CuAg12Au5 (C2/m) / DFT-r2SCAN / maximum ρλ over the transport axes: 12.3 ×10⁻¹⁶ Ω m²
Cu2RuGa (P4/mmm) / DFT-r2SCAN / maximum ρλ over the transport axes: 14.7 ×10⁻¹⁶ Ω m² / transport spin polarization: 31 %
CaPtCd2 (Pnma) / DFT-r2SCAN / maximum ρλ over the transport axes: 20.8 ×10⁻¹⁶ Ω m²
Ti3CoPt2 (P4/mmm) / DFT-r2SCAN / maximum ρλ over the transport axes: 33.2 ×10⁻¹⁶ Ω m² / transport spin polarization: 18 %
GdIr3B2 (P6/mmm) / DFT-r2SCAN / maximum ρλ over the transport axes: 25.6 ×10⁻¹⁶ Ω m² / transport spin polarization: 28 %
PdGa3 (Pnma) / DFT-r2SCAN / maximum ρλ over the transport axes: 15.0 ×10⁻¹⁶ Ω m²
MgNiAu6 (P4/mmm) / DFT-r2SCAN / maximum ρλ over the transport axes: 12.8 ×10⁻¹⁶ Ω m² / transport spin polarization: 21 %
Co3CuAl4 (P4/mmm) / DFT-r2SCAN / maximum ρλ over the transport axes: 19.3 ×10⁻¹⁶ Ω m²
Zn2InGa6 (C2/m) / DFT-r2SCAN / maximum ρλ over the transport axes: 13.7 ×10⁻¹⁶ Ω m²
Ti3Pd2Zn3 (Immm) / DFT-r2SCAN / maximum ρλ over the transport axes: 54.1 ×10⁻¹⁶ Ω m²
ScZrCS (P-3m1) / DFT-r2SCAN / maximum ρλ over the transport axes: 311 ×10⁻¹⁶ Ω m²
Sr5Pd6P6 (Pmma) / DFT-r2SCAN / maximum ρλ over the transport axes: 71.9 ×10⁻¹⁶ Ω m²
Zr3Co2Ge4 (C2/m) / DFT-r2SCAN / maximum ρλ over the transport axes: 60.7 ×10⁻¹⁶ Ω m²
Sr2Au15Sn2 (R-3m) / DFT-r2SCAN / maximum ρλ over the transport axes: 24.5 ×10⁻¹⁶ Ω m²
La2Rh3IrAs4 (P-4m2) / DFT-r2SCAN / maximum ρλ over the transport axes: 35.1 ×10⁻¹⁶ Ω m² / transport spin polarization: -5 %
Pd8BiTe2 (Cm) / DFT-r2SCAN / maximum ρλ over the transport axes: 25.0 ×10⁻¹⁶ Ω m²